Calculated properties

Within PBEsol on r²SCAN+rVV10 geometries, SrTiO3 in the perovskite structure with 1 Mg and 2 La substituting for Ti and Sr, respectively, per 8 f.u. (lowest arrangement found, stress-free, space group P1, pseudocubic axes a ≤ b ≤ c) (remark: not checked against measurements) is found to have an average Born effective charge of O along the a axis of -3.02 e, an average Born effective charge of O along the b axis of -3.00 e and a Born effective charge along c averaged over all O ions of -3.03 e. Within PBEsol on r²SCAN+rVV10 geometries, (La + F)-doped rutile TiO2 (16-f.u. cell, 1 Ti replaced with La, 1 O replaced with F) (lowest arrangement found, stress-free, space group Cm, the ideal rutile cell's axes a ≤ b) (remark: not checked against measurements; the rutile cell is partly reconstructed; the rutile cell can't hold a distortion that may lower it) is found to have an average Born effective charge of O along the a axis of -2.88 e, an average Born effective charge of O along the b axis of -2.93 e, a Born effective charge along c averaged over all O ions of -3.50 e, an average Born effective charge of F along the a axis of -1.73 e, an average Born effective charge of F along the b axis of -1.45 e and a Born effective charge along c averaged over all F ions of -2.02 e. Within PBEsol on r²SCAN+rVV10 geometries, CaZrO3 with the perovskite structure ((111) film at +2% biaxial strain, space group P21/c, pseudocubic axes a ≤ b ≤ c) (remark: not checked against measurements) is found to have an average Born effective charge of O along the a axis of -2.77 e, an average Born effective charge of O along the b axis of -2.77 e and a Born effective charge along c averaged over all O ions of -2.70 e. Within PBEsol on r²SCAN+rVV10 geometries, SrTiO3 in the perovskite structure with 1 La and 1 Al substituting for Sr and Ti, respectively, per 4 f.u. (lowest arrangement found, (001) film at +3% biaxial strain, space group P1, pseudocubic axes a ≤ b) (remark: not checked against measurements; for one orientation of the dopants) is found to have an average Born effective charge of O along the a axis of -2.81 e, an average Born effective charge of O along the b axis of -2.79 e and a Born effective charge along c averaged over all O ions of -2.96 e. Within PBEsol on r²SCAN+rVV10 geometries, rutile TiO2 with 4 Te for Ti in 8 formula units (one quasi-random cell, stress-free, space group P1, the ideal rutile cell's axes a ≤ b) (remark: not checked against measurements; functionals give different forms of the rutile cell) is found to have an average Born effective charge of O along the a axis of -2.69 e, an average Born effective charge of O along the b axis of -2.67 e and a Born effective charge along c averaged over all O ions of -2.98 e. Within PBEsol on r²SCAN+rVV10 geometries, an anatase TiO2 supercell of 8 formula units with 4 Ti replaced by Ga and 2 O vacancies (lowest arrangement found, stress-free, space group P1, the ideal anatase cell's axes a ≤ b) (remark: not checked against measurements; the anatase cell is probably only metastable; the anatase cell is partly reconstructed) is found to have an average Born effective charge of O along the a axis of -2.28 e, an average Born effective charge of O along the b axis of -2.40 e and a Born effective charge along c averaged over all O ions of -2.55 e. a rutile TiO2 supercell (8 formula units) with 1 Zr substituting for Ti ((101) film clamped to the lattice of RuO2, space group P-1, the ideal rutile cell's axes) was studied in PBEsol on r²SCAN+rVV10 geometries (remark: not checked against measurements; for one orientation of the dopants), where its average Born effective charge of O along the a axis equals -3.18 e, its average Born effective charge of O along the b axis equals -3.02 e and its Born effective charge along c averaged over all O ions equals -3.66 e. rocksalt MgO with 8 Mg replaced by Ca in a supercell of 16 formula units (one quasi-random cell, stress-free, space group P1, pseudocubic axes a ≤ b ≤ c) was studied in PBEsol on r²SCAN+rVV10 geometries (remark: not checked against measurements), where its average Born effective charge of O along the a axis equals -2.20 e, its average Born effective charge of O along the b axis equals -2.21 e and its Born effective charge along c averaged over all O ions equals -2.21 e. Within PBEsol on r²SCAN+rVV10 geometries, the 8-formula-unit perovskite CaTiO3 cell containing 1 Ti in place of Ca and 1 vacant Ca site (lowest arrangement found, stress-free, space group Pmm2, pseudocubic axes a ≤ b ≤ c) (remark: not checked against measurements) is found to have an average Born effective charge of O along the a axis of -3.05 e, an average Born effective charge of O along the b axis of -3.02 e and a Born effective charge along c averaged over all O ions of -2.63 e. Within PBEsol on r²SCAN+rVV10 geometries, anatase TiO2:Sc (2 Sc replacing Ti, 1 O vacancy, 8-formula-unit cell) (lowest arrangement found, stress-free, space group P1, the ideal anatase cell's axes a ≤ b) (remark: not checked against measurements; the anatase cell is probably only metastable; the anatase cell is partly reconstructed) is found to have an average Born effective charge of O along the a axis of -2.64 e, an average Born effective charge of O along the b axis of -2.48 e and a Born effective charge along c averaged over all O ions of -2.60 e. Within PBEsol on r²SCAN+rVV10 geometries, TiO2:B (rutile, 2 B_Ti + 1 V_O in 8 f.u.) (lowest arrangement found, stress-free, space group P1, the ideal rutile cell's axes a ≤ b) (remark: not checked against measurements; the rutile cell is probably only metastable) is found to have an average Born effective charge of O along the a axis of -2.40 e, an average Born effective charge of O along the b axis of -2.20 e and a Born effective charge along c averaged over all O ions of -3.05 e. Within PBEsol on r²SCAN+rVV10 geometries, Ruddlesden-Popper Sr3Zr2O7 ((001) film at -2% biaxial strain, space group Cmc21, the ideal Ruddlesden-Popper cell's axes a ≤ b) (remark: not checked against measurements) is found to have an average Born effective charge of O along the a axis of -2.72 e, an average Born effective charge of O along the b axis of -2.72 e and a Born effective charge along c averaged over all O ions of -2.64 e.